Formula	Case	Functional	Remark	Result
a-InGaZnO4 model prepared by cooling at 3 K/ps	Ga atom (with a share of the trapped electrons; neighbours O at 1.88, 1.93 and 1.94 Å; nearest metal Zn at 2.40 Å; 1.53 Å from the defect) at an O vacancy holding one H (charge -1; as H on metal; the missing O was bonded to 2 In and 1 Zn; nearest metals Zn at 1.4 Å, Ga at 1.5 Å, In at 2.4 Å, Zn at 2.9 Å and Zn at 3.5 Å)	HSE06 on r2SCAN geometries	such values missed their lab check; a learned potential made the glass; metals trap two of the electrons, and in HSE06 such forms are almost never as stable as charge +1	⁷¹Ga quadrupole coupling constant (C_Q) -32.3 MHz; ηQ 0.44
Ga2O3 with an amorphous structure	Ga atom (bonded to 5 O at 1.87 to 2.13 Å), non-defective cell, melt-quench realization 4	LAK on r2SCAN geometries	such values missed their lab check; a learned potential made the glass	⁷¹Ga quadrupole coupling constant (C_Q) -26.4 MHz
gallium zinc oxide (amorphous, 5 Ga per 1 Zn)	Ga atom (bonded to 5 O at 1.85 to 2.13 Å), non-defective cell, melt-quench realization 1	LAK on r2SCAN geometries	such values missed their lab check; a learned potential made the glass	⁷¹Ga quadrupole coupling constant (C_Q) 12.9 MHz